First-principles data

- K2TaNbO6 (space group Cm): PBEsol static dielectric constant ε0 100; vs experiment: KTa0.50Nb0.50O3 (alloy): static permittivity = 290 (at 12.5 GHz, 350 nm film on R-plane sapphire, resonant cavity)
- KBaSb (space group F-43m): PBEsol static dielectric constant ε0 10
- Li2MoS4 (space group Fd-3m): PBEsol (remark: doubtful) static dielectric constant ε0 18
- SrAg2Te2 (space group I4/mmm): PBEsol (remark: doubtful) static dielectric constant ε0 25
- TlYbS2 (space group P63/mmc): PBEsol static dielectric constant ε0 23
- CdZn2Te3 (space group P3m1): PBEsol (remark: doubtful) static dielectric constant ε0 12
- Na2Ba2UO2S4 (space group P-1), +4.5% biaxial strain in the (001) plane: PBEsol static dielectric constant ε0 13
- CaB2Se4 (space group Cccm): PBEsol static dielectric constant ε0 10
- MgPbSSe (space group R3m), +2.4% [0001] uniaxial strain, lateral dimensions fixed: PBEsol (remark: doubtful) static dielectric constant ε0 45
- Al4B2N4AsP (space group Cm): r2SCAN+D3(BJ)-ATM static dielectric constant ε0 10
- Li4UO5 (space group I4/m): r2SCAN static dielectric constant ε0 16
- Cs2YScS4 (space group P-3m1): PBEsol static dielectric constant ε0 14